| formula | symmetry | case | method | remark | result |
|---|---|---|---|---|---|
| wurtzite AlN | P63mc | (N_i + Hf_Al) complex, charge +1, spin 1/2, about C1 symmetry, nucleus: N with 1 N at 1.34 Å, 1 Al at 1.80 Å and 1 Hf at 2.05 Å, part of the defect and with the most spin | HSE06 | - | ¹⁴N isotropic hyperfine coupling constant 23.3 MHz; dipolar hyperfine coupling T of ¹⁴N (A∥ = A_iso + 2T) 29.4 MHz; C_Q(¹⁴N) -4.23 MHz; quadrupole asymmetry parameter 0.03; net spin within the atom's Voronoi cell 0.559 electrons; integrated s spin density inside the atomic PAW sphere 0.015 electrons |
| Al2SiO5 in the amorphous state | - | one Ne atom, energetically preferred site in one glass model, centered 2.62 Å from the nearest atom of the unperturbed network, closest approach Ne–O at 2.66 Å, guest at rest | r²SCAN+rVV10 | a learned potential made the glass | Bader effective charge of neon -0.03 e; maximum displacement d_max of any glass atom 0.04 Å; glass strain energy 0.01 eV |
| regular Si–Si bond with 2 extra H near the interface of SiO2 on Si0.5Ge0.5(001) strained to the silicon lattice | - | 1.6 angstroms inside the Si0.5Ge0.5 from interface 1 | TASK | one site in one model; shallow levels aren't counted; includes a wider rearrangement of the stack; its depth differs with its charge | thermodynamically stable charge state for all Fermi levels in the Si0.5Ge0.5 gap 0.00 e |
| N dangling bond (backed by two Si) near the interface of Si3N4 on GaN(1-100) | - | in the amorphous Si3N4, 3.4 Å away from interface 2 | HSE06 | one site in one model; this method missed its lab check | effective U for charge state 0 0.22 eV |
| amorphous porous organosilicate (SiCOH) with a 2:3 molar ratio of methyl groups to silicon (Si27C18O45H54 structural model) | - | reaction Si-CH3 + H2S → Si-SH + CH4 of one molecule with one Si-CH3 bond, once the molecule has reacted with one 1.84 Å bond taken as typical, where the attacked silicon was bonded to 3 O and 1 C and the departing carbon to 3 H and 1 Si, making angles of 110°, 111° and 111° with the bond | r²SCAN+rVV10 | the glass is a bond-switching model | distance between the attacked Si and the S of the molecule 2.12 Å |
| Ge(111) capped by a monolayer of H, one on each topmost Ge | - | etch step (*Ge)GeI3 + I(g) → *Ge• + GeI4(g) (I• breaking the last Ge-Ge back bond), 1.25 nm² slab cell | HSE06-D3(BJ)//r²SCAN+rVV10 | not checked against measurements; its electronic state is in doubt; other bonds change too; without the halogen atom's spin-orbit coupling | overall reaction energy, separated reactants to separated products 0.61 eV; ΔE from separated reactants to adsorbed products, prior to desorption -0.16 eV |
| CH3 adsorbed on Ru(0001) precovered with 1.3 hfac per nm² | - | 1.59 nm² cell, hfac: hexafluoroacetylacetonate | r²SCAN+rVV10//rev-vdW-DF2 | the same calculation in rev-vdW-DF2 missed its lab check on clean surfaces; the clean surface's cell may differ in width | adsorption energy penalty vs. the clean surface (positive = weaker binding) -0.03 eV |
| monoclinic ZrO2 | P21/c | Y on Zr's site next to interstitial H, charge +1, spin 1/2, about C1 symmetry | r²SCAN on HSE06 geometries | a lower, rearranged state exists | total net spin on hydrogen atoms 0.00 electrons; total net spin on oxygen atoms 1.04 electrons; total net spin on yttrium atoms 0.01 electrons; total net spin on zirconium atoms -0.04 electrons |
| Zn2SnO4 (P4122) with 3.12% of the Zn atoms replaced by Hf (7.7×10²⁰ cm⁻³) | - | neutral dopant in a periodic supercell, site coordinated by 6 O, undoped r2SCAN lattice parameters, without SOC | LAK on r²SCAN geometries | the same calculation in HSE06 missed its lab check | calculated bandgap shift upon doping, measured between the host-like band edges -0.039 eV |
| wurtzite GaN | P63mc | (Mn_Ga + B_Ga) complex, charge +2, Cs symmetry, further mode above the host's phonon bands: the only one, largest on an N with 1 Mn and 2 Ga as neighbours | r2SCAN | - | harmonic frequency 823 1/cm |
| amorphous indium-gallium oxide (2:1 In:Ga) | - | In atom (bonded to 5 O at 2.08 to 2.15 Å), melt-quench model no. 8, without defects | r2SCAN | such values missed their lab check, which had only other elements; a learned potential made the glass | ¹¹⁵In quadrupole coupling C_Q (eQV_zz/h) 225 MHz; η (EFG) 0.06 |
| stibnite Sb2S3 | Pnma | As_S center, at the 4c position, 3 × Sb at ⟨d⟩ = 2.72 Å, under the growth limit most favourable to the dopant (Δμ_As = -0.06 eV, Δμ_S = -0.53 eV, zero = pure element) | r²SCAN+rVV10 with HSE06 band edges | not checked against measurements | formation energy at the VBM for charge state +4 -1.46 eV; formation energy at the VBM for charge state +3 -0.72 eV; formation energy at the VBM for charge state +2 0.45 eV; formation energy at the VBM for charge state +1 0.55 eV; formation energy at the VBM for charge state 0 1.42 eV; formation energy at the VBM for charge state -1 1.63 eV |